DFT results

| formula | space group | case | theory | remark | result | experimental value |
|---|---|---|---|---|---|---|
| BaV₃O₈ (barium vanadium oxide) | P2₁/m | - | HSE06 | doubtful | calculated largest spacing between adjacent energy levels near the Fermi level 2.801 eV | - |
| OsSi₂ (osmium disilicide) | Cmce | cobalt replacing osmium (site 1 of 2), 1 in 16 | GGA-PBEsol | doubtful: the moment doesn't fit the electron count, so bands are partly filled on this k-mesh | calculated largest spacing between adjacent energy levels near the Fermi level 0.642 eV; calculated HOMO-LUMO gap 0.000 eV | undoped OsSi2 (β-FeSi2 type, orthorhombic, Cmce): band gap 1.4 eV (300 K, indirect) |
| cinnabar (HgS) | P3221 | Nb substituting for Hg, 1 in 12 | HSE06 | - | calculated largest spacing between adjacent energy levels near the Fermi level 1.010 eV; calculated HOMO-LUMO gap 0.000 eV | undoped HgS (hexagonal, P3121): band gap 2.0 eV (300 K) |
| Rb₂Cd₂OSe₂ | C2/m | neutral missing rubidium atom, 28-atom cell | r²SCAN | - | calculated largest spacing between adjacent energy levels near the Fermi level 2.008 eV; calculated HOMO-LUMO gap 0.000 eV | - |
| B₅P₂As₂Sb | R3m | - | GGA-PBEsol | - | calculated largest spacing between adjacent energy levels near the Fermi level 0.244 eV; calculated HOMO-LUMO gap 0.244 eV | - |
| CsBiSe2 | R-3m | - | HSE06 | - | calculated largest spacing between adjacent energy levels near the Fermi level 1.577 eV; calculated HOMO-LUMO gap 1.577 eV | - |
| Ag₅PO₄Te | P4/nmm | silicon replacing phosphorus, 1 in 4 | GGA-PBEsol | - | calculated largest spacing between adjacent energy levels near the Fermi level 0.280 eV; calculated HOMO-LUMO gap 0.000 eV | - |
| NaAg₃S₂ (sodium silver sulfide) | Fd3̄m | gold replacing silver, 1 in 12 | HSE06 | - | calculated largest spacing between adjacent energy levels near the Fermi level 1.813 eV; calculated HOMO-LUMO gap 1.813 eV | - |